First-principles data

DFT (PBEsol) run on Zn2YSnN (P4/mmm) finished: formation enthalpy = -0.37 eV per atom
DFT (PBEsol) run on LuAgSn (P63mc) finished: formation enthalpy = -0.57 eV per atom
PET-OMAD-S (machine-learned potential) run on LaRu2Ga2 (I4/mmm, tetragonal) (remark: doubtful: it relaxed to a cell whose proportions differ from the given one's by over 8%) finished: formation enthalpy = -0.38 eV per atom
MS2 run on Na2AuH5 (I4mm, tetragonal) finished: formation enthalpy = -0.09 eV per atom
DFT-LDA run on TiHfPtSe6 (P312, trigonal) finished: formation enthalpy = -0.89 eV per atom
r2SCAN meta-GGA run on ZnSc3Ru2 (P4/mmm, tetragonal) finished: formation enthalpy = -0.59 eV per atom
DFT-LDA run on HfTe3 (hafnium tritelluride) (P21/m, monoclinic) finished: formation enthalpy = -0.65 eV per atom
DFT-LDA run on InGa4As5 (Imm2, orthorhombic) (remark: doubtful: it includes the strain energy of another functional's geometry) finished: formation enthalpy = -0.31 eV per atom